Ba4SiGeS4Se4 (space group Pm), -0.75% uniaxial strain along [010] by PBEsol => energy relative to the unstrained cell 0.294 meV/atom, uniaxial stress, positive in tension -0.457 GPa
AgGa3As2Se2 (space group P-4m2), +2.4% biaxial strain in the (110) plane by PBEsol (remark: without LO-TO splitting) => top optical phonon 265 cm⁻¹
Sr2Au3Sn (space group R-3m) by WC => density of states within about 0.2 eV of the Fermi level 0.413 states/eV per atom
Hf2CO (space group P4/mmm) by HSE06 (remark: without LO-TO splitting) => top optical phonon 560 cm⁻¹
SrCuSeF (space group P4/nmm), +2% uniaxial strain along [110], other dimensions held by r2SCAN => lowest optical phonon at the zone centre (negative if imaginary) 31.79 cm⁻¹
Nb4SiGeC2 (space group P-6m2) by SG4 => energy of formation -0.7 eV per atom
GaGeSbSe4 (space group R3m) by rVV10 => lowest optical phonon at the zone centre (negative if imaginary) 31.08 cm⁻¹
Nb2AgC (space group P63/mmc) by TPSS => volume 15 Å³ per atom
LuSeO3F (space group P21/m), on the lattice of InSeO3F by PBEsol => computed band gap 3.4 eV
Mg2YAs2 (space group P-3m1) by PET-OMAD-S (machine-learned potential) (remark: without LO-TO splitting) => top optical phonon 290 cm⁻¹
Cu2AlBS4 (space group I-4) by PET-OMAD-S (machine-learned potential) => volume 16 Å³ per atom
AuCu (space group Pmma) by r²SCAN+D3(BJ)-ATM => density of states within about 0.2 eV of the Fermi level 0.265 states/eV per atom, mean Fermi velocity 10.92 10⁵ m/s, energy relative to the I41/amd structure -18.28 meV/atom